DFT results

[WC+SOC] trigonal NaS₂Sc (space group #164): electron effective mass = 0.93 electron masses
[DFT-HSE06] trigonal Be₂Cd₂SeTe₃ (space group #156): calculated band gap = 1.51 eV
[optB86b-vdW] TaCo2P2 (space group P-3m1): formation energy = -0.69 eV per atom
[DFT-PBEsol] orthorhombic Al₇Cu (space group #47): phonon-limited resistivity at 300 K = 4.5 μΩ cm
[r2SCAN-L] TaRhNiCu (space group I-4m2): volume = 13.5 Å³ per atom
[SevenNet-l3i5 (machine-learned potential)] tetragonal Hf₃PdRu₂ (space group #123): elastic constant C44 = 29.49 GPa, Poisson's ratio (Hill average) = 0.433, longitudinal speed of sound in a polycrystal = 3.932 km/s, transverse speed of sound in a polycrystal = 1.351 km/s, elastic Debye temperature = 175.5 K
[PBEsol+SOC] trigonal Cu₃HfTi₂ (space group #164), on the lattice of HfTi2Zn3: magnetic moment = 0.42 μB per atom
[DFT-PBEsol] Cd2HgS2Te (space group I-4m2): formation energy = -0.36 eV per atom